At the GGA-PBEsol level, ZnS (space group P63mc) (-2% biaxial strain in the (0001) plane) shows a me* of 0.17 m_e. In the lab, unstrained ZnS (phase not stated) shows an electron mass of 0.28 m_e (300 K).

According to GGA-PBEsol, Al1 Ga1 In2 N4 (space group P3m1) (P3m1 ordering, 20% unlike pairs) has a length of lattice vector a of 3.333 Å, a lattice parameter c of 10.94 Å, a density of 6.032 g/cm^3 and an average nearest-neighbor distance ⟨dNN⟩ of 1.989 Å.

According to SCAN, Zr2CSi (space group Pmmn) (remark: doubtful: it includes the strain energy of another functional's geometry) has an E_form of -0.74 eV/atom.

According to MEAM (force field), aluminium nitride (uniaxial strain ε = +1% along [0001]) has a wavenumber of the lowest-lying optical phonon at the Brillouin zone centre (negative if imaginary) of 187.2 cm-1.